DFT results

Task: estimate the LAK on r2SCAN geometries result for an In atom (neighbours O at 2.06, 2.09, 2.12 and 2.22 Å; H at 1.82 Å; nearest metal In at 3.20 Å; 1.82 Å from the defect) at an O vacancy holding two H (charge 0; as one H on metal and a hydroxyl; the missing O was bonded to 3 In; nearest metals In at 2.0 Å, In at 2.1 Å, In at 2.3 Å, Zn at 3.0 Å and Zn at 3.2 Å) in amorphous InGaZnO4 (remark: such values missed their lab check, which had only other elements; a learned potential made the glass; it may ionize in a larger cell; includes a lasting rearrangement of the glass).
Answer: ¹¹⁵In quadrupolar coupling constant C_Q -101 MHz and electric field gradient asymmetry parameter 0.68